{"compound": "Ag2MgSiS4", "space_group": "Pc", "system": "carriers: electrons", "method": "hybrid DFT (HSE06)", "minimum vertical separation between the two lowest conduction bands near the CBM (HSE06, up to 5 eV) [eV]": 1.06}
{"compound": "MoFeSi", "space_group": "Pnma", "method": "r2SCAN, from the optical spectrum", "free-carrier plasma energy [eV]": 2.03}
{"compound": "Ag2GaTe3", "space_group": "Imm2", "system": "temperature: 300", "method": "r2SCAN+rVV10", "remark": "without scattering by electrons; metallic, and in good metals electrons carry most of the heat; the lattice part leaves out scattering by electrons, so may be too high", "LTC in the direction of easiest heat flow at 300 K from the phonon Boltzmann equation at the r2SCAN level [W/(m·K)]": 1.59, "mean κ_lat at 300 K with no phonon–isotope scattering (r2SCAN phonon BTE) [W/(m·K)]": 1.49, "r2SCAN phonon thermal conductivity in the a direction at 300 K from Boltzmann transport theory [W/(m·K)]": 1.48, "b-axis κ_l at T = 300 K obtained by solving the BTE with the r²SCAN functional [W/(m·K)]": 1.37, "lattice thermal conductivity κ_L in the c direction at 300 K from the phonon BTE with the r2SCAN functional [W/(m·K)]": 1.59}
{"compound": "K2CuP", "space_group": "Cmcm", "method": "hybrid DFT (HSE06)", "calculated minimum vertical gap between the valence and conduction bands [eV]": 2.01}
{"compound": "Sr2RuN2", "space_group": "I4/mmm", "method": "DFT (r2SCAN)", "shear modulus of elasticity [GPa]": 39, "Young's modulus [GPa]": 99}
{"compound": "ordered Mg0.5Hg0.5O", "space_group": "R-3m", "method": "HSE06, on the structure from r2SCAN, of the electrons alone, at long wavelengths", "index of refraction calculated with HSE06": 2.126, "optical birefringence from the HSE06 hybrid functional": 0.234}
{"compound": "Mg6Cd3Tl", "space_group": "P2_1/m", "method": "DFT (r2SCAN)", "density [g/cm³]": 5.27, "formation energy ΔE_cp relative to the most competing phases [meV per atom]": 18, "cohesive energy per atom [eV/atom]": 1.63, "density of states at the Fermi level [per eV per atom]": 0.31}
{"compound": "Gd4Mo4O11", "space_group": "Pbam", "method": "DFT (r2SCAN)", "shear modulus of elasticity [GPa]": 70, "Young's modulus [GPa]": 184}